Calculated properties

rev-vdW-DF2 run on F6HgMo (P6_3/mmc, hexagonal) finished: median photon energy of the optical transitions = 0.939 eV, energy relative to the R-3 phase = 1.12 meV per atom
PBEsol run on Ga2NbV2 (P4/mbm, tetragonal), uniaxial strain ε = -1.6% along [110] finished: volume = 14.5 Å³/atom
r2SCAN run on AsBInP (Pmn2_1, orthorhombic) finished: ΔE_f = -0.09 eV atom⁻¹
HSE12 run on Ba5In8La2Sr (I4/mmm, tetragonal) finished: computed energy band gap = 0.00 eV
r2SCAN+rVV10 run on Te8VW3 (P-6m2, hexagonal) finished: net spin moment = 0.08 μ_B/atom
PBEsol run on MoNi8V (P4/m, tetragonal), uniaxial strain ε = +0.8% along [100] finished: DOS near E_F (about ±0.2 eV) = 1.175 states/eV per atom, strain-induced change in total energy = 0.372 meV per atom, applied uniaxial stress (σ > 0 for tension) = 1.520 GPa
PET-OMat-S (machine-learned potential) run on MnNiGa4 (P4/mmm) finished: wavenumber of the lowest-lying optical phonon at the Brillouin zone centre (negative if imaginary) = 33.88 1/cm
PBEsol run on In4IrPt3Sr2 (P-4m2, tetragonal) finished: volume = 22.4 Å³/atom